Calculated properties

[DFT-r2SCAN] HgSr (Pm3̄m, no. 221), point defect Ag_Hg, 1-in-16 replacement: lattice parameter a = 3.962 Å, average bond length at the dopant site (8 nearest neighbors) = 3.420 Å, relative change in volume per atom = -0.276 %
[DFT-PBE] ZB InAs: lattice parameter a = 6.190 Å, mass per unit volume = 5.313 g/cm^3, mean nearest-neighbor separation = 2.680 Å, shortest interatomic distance d_min = 2.680 Å [observed: a = 6.06 Å (unstrained), density = 5.667 g/cm³ (zincblende)]
[DFT-PBE] SnGeSiN₄ (Pm, no. 6), point defect Ga_Sn (site 1 of 2), 1-in-4 replacement: lattice parameter a = 7.964 Å, b = 3.123 Å, lattice constant c = 8.234 Å, average bond length at the dopant site (4 nearest neighbors) = 1.924 Å, relative change in volume per atom = -1.740 %
[DFT-PBE] Cd₂MgSe₃ (P3m1, no. 156), point defect P_Se (next to 4 Cd), 1-in-12 replacement: lattice parameter a = 4.304 Å, lattice constant c = 10.66 Å, average bond length at the dopant site (4 nearest neighbors) = 2.543 Å, relative change in volume per atom = -1.147 %
[DFT-PBE] GaMo₆As (Pm3̄, no. 200), point defect Sn_As, 1-in-4 replacement: lattice parameter a = 4.980 Å, average bond length at the dopant site (12 nearest neighbors) = 2.836 Å, relative change in volume per atom = 1.294 %
[DFT-PBE] NbHfCN (R3m, no. 160): lattice parameter a = 3.195 Å, lattice constant c = 15.76 Å, mass per unit volume = 10.64 g/cm^3, mean nearest-neighbor separation = 2.249 Å, shortest interatomic distance d_min = 2.225 Å
[DFT-PBE] Cd₃Mg₂Te₅ (P1, no. 1), point defect Se_Te (site 5 of 5), 1-in-15 replacement: lattice parameter a = 4.632 Å, b = 4.632 Å, lattice constant c = 19.06 Å, average bond length at the dopant site (4 nearest neighbors) = 2.716 Å, relative change in volume per atom = -1.294 %
[PBE+D3(BJ)] TiHfN₂Cl₂ (P2₁/m, no. 11): lattice parameter a = 8.050 Å, b = 3.381 Å, lattice constant c = 8.856 Å, mass per unit volume = 5.019 g/cm^3, mean nearest-neighbor separation = 2.190 Å, interaxial angle β in the conventional cell = 116.7 degrees
[DFT-PBE] Sn₂GeSi₅ (Cm, no. 8): lattice parameter a = 7.081 Å, b = 4.094 Å, lattice constant c = 13.66 Å, mass per unit volume = 3.836 g/cm^3, mean nearest-neighbor separation = 2.451 Å, avg. distance from Ge to its 4 NNs = 2.541 Å
[DFT (LDA)] Au (I4/mmm, no. 139): lattice parameter a = 3.424 Å, lattice constant c = 2.846 Å, mass per unit volume = 19.60 g/cm^3, mean nearest-neighbor separation = 2.808 Å, shortest interatomic distance d_min = 2.808 Å [observed: Au (ccp, Fm-3m): density = 19.32 g/cm³ (293 K)]
[PBE+D3(BJ)] VTiS₄ (P3̄m1, no. 164), point defect Ga_V, -2.4% biaxial strain in the (0001) plane, 1/4 doping: lattice parameter a = 3.181 Å, lattice constant c = 11.33 Å, average bond length at the dopant site (6 nearest neighbors) = 2.387 Å, relative change in volume per atom = 0.766 %
[DFT-r2SCAN] Li₂O (Fm3̄m, no. 225): lattice parameter a = 4.564 Å, mass per unit volume = 2.088 g/cm^3, mean nearest-neighbor separation = 1.976 Å, shortest interatomic distance d_min = 1.976 Å [observed: a = 4.628 Å (antifluorite), density = 2.01 g/cm³ (fluorite, X-ray)]
[DFT-PBEsol] PtTaS₃Te, two-dimensional structure: lattice parameter a = 3.428 Å, b = 5.985 Å, mean nearest-neighbor separation = 2.449 Å, thickness between the outermost atoms = 3.317 Å, avg. distance from Te to its 3 NNs = 2.770 Å
[DFT-r2SCAN] TaMoN2 (Pmm2), O substituting for N (next to 2 Mo and 4 Ta), 12.5% O: lattice parameter a = 2.882 Å, b = 2.898 Å, lattice constant c = 5.077 Å, average bond length at the dopant site (6 nearest neighbors) = 2.276 Å, relative change in volume per atom = 1.172 %
[DFT-PBEsol] BiPO₄ (Cmcm, no. 63): lattice parameter a = 6.995 Å, b = 6.349 Å, lattice constant c = 7.187 Å, mass per unit volume = 6.325 g/cm^3, mean nearest-neighbor separation = 1.690 Å, shortest interatomic distance d_min = 1.543 Å [observed: BiPO4 (P21/m): density = 6.323 g/cm³]
[DFT-PBEsol] cubic GaAs, point defect Bi_As, 1-in-16 replacement: lattice parameter a = 5.703 Å, average bond length at the dopant site (4 nearest neighbors) = 2.650 Å, relative change in volume per atom = 2.148 %
[DFT-PBEsol] Rb2K3Cl5 (C2/m): lattice parameter a = 16.09 Å, b = 5.345 Å, lattice constant c = 6.586 Å, mass per unit volume = 2.837 g/cm^3, mean nearest-neighbor separation = 3.234 Å, interaxial angle β in the conventional cell = 105.8 degrees
[DFT-PBEsol] BaPCl (Cc, no. 9): lattice parameter a = 9.180 Å, b = 4.739 Å, lattice constant c = 9.191 Å, mass per unit volume = 3.826 g/cm^3, mean nearest-neighbor separation = 2.544 Å, interaxial angle β in the conventional cell = 117.8 degrees
[DFT-r2SCAN] Ge₃Sn (P4̄m2, no. 115), point defect Al_Ge (next to 4 Ge), 4.17% Al substitution: lattice parameter a = 4.170 Å, lattice constant c = 5.928 Å, average bond length at the dopant site (4 nearest neighbors) = 2.496 Å, relative change in volume per atom = 0.026 %
[DFT-PBEsol] CaMg4Y (P-6m2): lattice parameter a = 6.095 Å, lattice constant c = 9.822 Å, mass per unit volume = 2.377 g/cm^3, mean nearest-neighbor separation = 3.169 Å, avg. distance from Ca to its 16 NNs = 3.601 Å
[r2SCAN+D3(BJ)] ZnSn3O4 (I4mm), Al substituting for Zn, 1 in 4: lattice parameter a = 5.323 Å, lattice constant c = 9.288 Å, average bond length at the dopant site (4 nearest neighbors) = 1.808 Å, relative change in volume per atom = -1.614 %
[DFT-r2SCAN] AlMoB (C2/c, no. 15): lattice parameter a = 3.205 Å, b = 13.97 Å, lattice constant c = 3.098 Å
[DFT (LDA)] Fe3Ni3Se8 (P-1): lattice parameter a = 3.517 Å, b = 6.026 Å, lattice constant c = 10.63 Å
[DFT-PBE] pyrochlore Y₂Ge₂O₇, point defect Ga_Ge, 1-in-8 replacement: lattice parameter a = 10.04 Å, average bond length at the dopant site (6 nearest neighbors) = 2.007 Å, relative change in volume per atom = 0.750 %